Calculated properties

Q: What does PBEsol ΔSCF on r2SCAN geometries give for B on Ge's site next to interstitial O in diamond-cubic Ge (space group Fd-3m) (at the measured lattice, charge -1, atom: O with 1 B at 1.37 Å and 1 Ge at 1.79 Å, part of the defect) (remark: such values missed their lab check; one k-point can split like atoms by about 0.3 eV)?
A: The O 1s binding energy minus that of interstitial oxygen in charge state 0 is 0.33 eV.